- AgPt₆Zr (P4/mmm): MS-PBEl volume 15.6 Å³/atom
- ZrYGe (P4/nmm): GAM volume 23.5 Å³/atom
- IAtCl₂ (P1̄): PET-MAD-S 1.6+D3(BJ) (machine-learned potential) volume 34.8 Å³/atom
- BeCu2GeS4 (C2): r²SCAN volume 17.1 Å³/atom
- CdPb₂O₃ (I4/mmm): GGA-PBEsol volume 16.7 Å³/atom
- Ni₇MnAg₂Ca₂ (Pm): MACE-MPA-0 (machine-learned potential) volume 14.7 Å³/atom
- ordered Cd₀.₂₅Hg₀.₇₅S₀.₆₂₅Se₀.₃₇₅ (P3m1): vdW-DF2 volume 30.9 Å³/atom
- TiY₃O₆ (R3): r2SCAN+D3(BJ)-ATM volume 13.3 Å³/atom
- TaTiLuO₆ (P3̄1c): HSE volume 12.2 Å³/atom
- SnH2F2 (C2/c), at 1 GPa: HSE06+D3 (remark: doubtful: it relaxed to a cell whose proportions differ from the given one's by over 8%) volume 13.0 Å³/atom
- ordered Ti₀.₈Zr₀.₂Fe (P4/mmm): GGA-PBEsol volume 13.0 Å³/atom
- ordered PbS₀.₅Te₀.₅ (Fddd), I41/amd-ordered: HSE volume 30.8 Å³/atom
- Fe₄TiMg (F4̄3m), +1% uniaxial deformation along [111]: r2SCAN+rVV10 (remark: doubtful) volume 13.5 Å³/atom
- Sr4AuCd3 (Pmm2): vdW-DF2 volume 35.0 Å³/atom
- LiCuBi2O2S2 (P-4m2): rev-vdW-DF2 volume 16.2 Å³/atom
- CuSrTeO₆ (P3̄1m): SevenNet-l3i5 (machine-learned potential) volume 14.5 Å³/atom